First-principles data

Pb4At7I [Cm]; hybrid DFT (HSE06) (remark: doubtful: it includes the strain energy of another functional's geometry); ΔH_mix relative to PbAt2 (P63mc) and PbI2 (P63mc) 0.111 meV/atom
PbAtI [Cm]; DFT (r2SCAN) (remark: doubtful: it includes the strain energy of another functional's geometry); ΔH_mix relative to PbAt2 (P63mc) and PbI2 (P63mc) 0.198 meV/atom